Calculated properties

According to r²SCAN+rVV10, La3SnTe2 (C2/c, #15) has a 46 component of the elastic stiffness tensor in Voigt notation of 22.1 GPa.
According to DFT-r2SCAN, Nb3WMn8 (P3m1) has a formation energy of -0.01 eV atom⁻¹.
At the r²SCAN+U level, FeGeIrO6 (P-31c, #163) shows a modulus of elasticity in shear of 93.0 GPa, a Young's modulus (Y) of 242 GPa, a Poisson coefficient of 0.30, a theoretical density of 7.53 g/cm^3, a bulk modulus B of 193 GPa and an elastic anisotropy (universal index) of 0.18.
At the DFT-r2SCAN level, La2CuZn3Ga4 (P-4m2, #115) shows an average atomic basin volume of lanthanum from Bader analysis of 22.7 Å³, an average atomic basin volume of copper from Bader analysis of 16.8 Å³, an average atomic basin volume of zinc from Bader analysis of 17.3 Å³ and an average atomic basin volume of gallium from Bader analysis of 19.5 Å³.